## AgBiMo₂O₈ (No. 119), free holes
HSE06 + spin-orbit coupling results
S at carrier concentration 1e+18 cm⁻³ and T = 900 K: 765 μV K⁻¹
S at carrier concentration 1e+19 cm⁻³ and T = 900 K: 566 μV K⁻¹
S at carrier concentration 1e+20 cm⁻³ and T = 900 K: 368 μV K⁻¹
S at carrier concentration 1e+21 cm⁻³ and T = 900 K: 166 μV K⁻¹

## CdCu₂GeSeTe₃ (No. 8), electrons in the conduction band
HSE06 + spin-orbit coupling results
S at carrier concentration 1e+18 cm⁻³ and T = 900 K: -245 μV K⁻¹
S at carrier concentration 1e+19 cm⁻³ and T = 900 K: -295 μV K⁻¹
S at carrier concentration 1e+20 cm⁻³ and T = 900 K: -144 μV K⁻¹

## ordered In₀.₅Ga₀.₅N (No. 26), free holes
r2SCAN + spin-orbit coupling results
remark: The undoped crystal's own electrons and holes change the coefficient by 10 μV/K or more up to 10¹⁸ per cm³ at 900 K, and the second set's often at heavier doping and lower temperature too. Those values hang on the gap, and on giving electrons and holes the same relaxation time. r2SCAN usually makes a gap too narrow. HSE06 gives these bands a gap of 1.60 eV
S at carrier concentration 1e+18 cm⁻³ and T = 900 K: 434 μV K⁻¹
S at carrier concentration 1e+19 cm⁻³ and T = 900 K: 527 μV K⁻¹
S at carrier concentration 1e+20 cm⁻³ and T = 900 K: 339 μV K⁻¹
S at carrier concentration 1e+21 cm⁻³ and T = 900 K: 176 μV K⁻¹

## CMgNa₃O₇P (No. 11), electrons in the conduction band
r2SCAN + spin-orbit coupling results
S at carrier concentration 1e+18 cm⁻³ and T = 900 K: -572 μV K⁻¹
S at carrier concentration 1e+19 cm⁻³ and T = 900 K: -375 μV K⁻¹
S at carrier concentration 1e+20 cm⁻³ and T = 900 K: -187 μV K⁻¹
S at carrier concentration 1e+21 cm⁻³ and T = 900 K: -49 μV K⁻¹

## H₆InNO₆P₂ (No. 186), electrons in the conduction band
HSE06 + spin-orbit coupling results
S at carrier concentration 1e+18 cm⁻³ and T = 900 K: -618 μV K⁻¹
S at carrier concentration 1e+19 cm⁻³ and T = 900 K: -420 μV K⁻¹
S at carrier concentration 1e+20 cm⁻³ and T = 900 K: -230 μV K⁻¹
S at carrier concentration 1e+21 cm⁻³ and T = 900 K: -71 μV K⁻¹

## PdSnS (Pca21), electrons
r2SCAN + spin-orbit coupling results
remark: The undoped crystal's own electrons and holes change the coefficient by 10 μV/K or more up to 10¹⁸ per cm³ at 300 K, up to 10¹⁹ at 600 K and up to 10²⁰ at 900 K, and the second set's often at heavier doping and lower temperature too. Those values hang on the gap, and on giving electrons and holes the same relaxation time. r2SCAN usually makes a gap too narrow. HSE06 gives these bands a gap of 0.33 eV
S at carrier concentration 1e+18 cm⁻³ and T = 900 K: -66 μV K⁻¹
S at carrier concentration 1e+19 cm⁻³ and T = 900 K: -82 μV K⁻¹
S at carrier concentration 1e+20 cm⁻³ and T = 900 K: -169 μV K⁻¹
S at carrier concentration 1e+21 cm⁻³ and T = 900 K: -103 μV K⁻¹

## BaLa₂N₄Ti (No. 63), free holes
r2SCAN + spin-orbit coupling results
remark: The undoped crystal's own electrons and holes change the coefficient by 10 μV/K or more up to 10¹⁸ per cm³ at 900 K, and the second set's often at heavier doping and lower temperature too. Those values hang on the gap, and on giving electrons and holes the same relaxation time. r2SCAN usually makes a gap too narrow. HSE06 gives these bands a gap of 1.95 eV
S at carrier concentration 1e+18 cm⁻³ and T = 900 K: 694 μV K⁻¹
S at carrier concentration 1e+19 cm⁻³ and T = 900 K: 605 μV K⁻¹
S at carrier concentration 1e+20 cm⁻³ and T = 900 K: 408 μV K⁻¹
S at carrier concentration 1e+21 cm⁻³ and T = 900 K: 211 μV K⁻¹

## K-dawsonite (KAl(CO₃)(OH)₂), electrons in the conduction band
r2SCAN + spin-orbit coupling results
S at carrier concentration 1e+18 cm⁻³ and T = 900 K: -616 μV K⁻¹
S at carrier concentration 1e+19 cm⁻³ and T = 900 K: -420 μV K⁻¹
S at carrier concentration 1e+20 cm⁻³ and T = 900 K: -236 μV K⁻¹
S at carrier concentration 1e+21 cm⁻³ and T = 900 K: -104 μV K⁻¹

## KZn(BH4)Cl2 (P21/m), electrons
r2SCAN + spin-orbit coupling results
S at carrier concentration 1e+18 cm⁻³ and T = 900 K: -586 μV K⁻¹
S at carrier concentration 1e+19 cm⁻³ and T = 900 K: -389 μV K⁻¹
S at carrier concentration 1e+20 cm⁻³ and T = 900 K: -203 μV K⁻¹
S at carrier concentration 1e+21 cm⁻³ and T = 900 K: -79 μV K⁻¹

## SnO (Cmce), holes
r2SCAN + spin-orbit coupling results
S at carrier concentration 1e+18 cm⁻³ and T = 900 K: 735 μV K⁻¹
S at carrier concentration 1e+19 cm⁻³ and T = 900 K: 537 μV K⁻¹
S at carrier concentration 1e+20 cm⁻³ and T = 900 K: 343 μV K⁻¹
S at carrier concentration 1e+21 cm⁻³ and T = 900 K: 170 μV K⁻¹

## BeCdGe₂P₄ (No. 82), free holes
HSE06 + spin-orbit coupling results
S at carrier concentration 1e+18 cm⁻³ and T = 900 K: 667 μV K⁻¹
S at carrier concentration 1e+19 cm⁻³ and T = 900 K: 470 μV K⁻¹
S at carrier concentration 1e+20 cm⁻³ and T = 900 K: 282 μV K⁻¹
S at carrier concentration 1e+21 cm⁻³ and T = 900 K: 130 μV K⁻¹

## C₇H₅NO₅Sr (No. 2), free holes
r2SCAN + spin-orbit coupling results
remark: The holes are so heavy that they may hop rather than move in bands, which the calculation assumes
S at carrier concentration 1e+18 cm⁻³ and T = 900 K: 822 μV K⁻¹
S at carrier concentration 1e+19 cm⁻³ and T = 900 K: 624 μV K⁻¹
S at carrier concentration 1e+20 cm⁻³ and T = 900 K: 425 μV K⁻¹
S at carrier concentration 1e+21 cm⁻³ and T = 900 K: 228 μV K⁻¹

## B2 OSr, free holes
HSE06 + spin-orbit coupling results
S at carrier concentration 1e+18 cm⁻³ and T = 900 K: 844 μV K⁻¹
S at carrier concentration 1e+19 cm⁻³ and T = 900 K: 645 μV K⁻¹
S at carrier concentration 1e+20 cm⁻³ and T = 900 K: 448 μV K⁻¹
S at carrier concentration 1e+21 cm⁻³ and T = 900 K: 260 μV K⁻¹

## S₃Sb₂ (No. 11), free holes
r2SCAN + spin-orbit coupling results
remark: The undoped crystal's own electrons and holes change the coefficient by 10 μV/K or more up to 10¹⁸ per cm³ at 900 K, and the second set's often at heavier doping and lower temperature too. Those values hang on the gap, and on giving electrons and holes the same relaxation time. r2SCAN usually makes a gap too narrow. HSE06 gives these bands a gap of 1.41 eV
S at carrier concentration 1e+18 cm⁻³ and T = 900 K: 599 μV K⁻¹
S at carrier concentration 1e+19 cm⁻³ and T = 900 K: 497 μV K⁻¹
S at carrier concentration 1e+20 cm⁻³ and T = 900 K: 305 μV K⁻¹
S at carrier concentration 1e+21 cm⁻³ and T = 900 K: 142 μV K⁻¹

## AgGeSc (No. 189), electrons in the conduction band
HSE06 + spin-orbit coupling results
S at carrier concentration 1e+18 cm⁻³ and T = 900 K: 7 μV K⁻¹
S at carrier concentration 1e+19 cm⁻³ and T = 900 K: 6 μV K⁻¹
S at carrier concentration 1e+20 cm⁻³ and T = 900 K: 0 μV K⁻¹
S at carrier concentration 1e+21 cm⁻³ and T = 900 K: -29 μV K⁻¹

## Cl₆Cs₂NaSm (No. 225), free holes
r2SCAN + spin-orbit coupling results
S at carrier concentration 1e+18 cm⁻³ and T = 900 K: 836 μV K⁻¹
S at carrier concentration 1e+19 cm⁻³ and T = 900 K: 638 μV K⁻¹
S at carrier concentration 1e+20 cm⁻³ and T = 900 K: 440 μV K⁻¹
S at carrier concentration 1e+21 cm⁻³ and T = 900 K: 242 μV K⁻¹